Ga2GeSiO7 (#8)
functional: SevenNet-0 (machine-learned potential)
K0: 127 GPa

Ba8As4OH2 (#139)
functional: PBEsol
c: 35.50 Å
crystallographic density Dx: 5.276 g/cm^3
average nearest-neighbor distance: 2.800 Å